- diffusion of the pair of substitutional Cu and a vacancy on Al sites along the Σ3 (112)[1-10] symmetric tilt grain boundary in CsCl-type IrAl: RPBE (remark: not checked against measurements) defect segregation energy with respect to bulk IrAl (negative = bound) 0.49 eV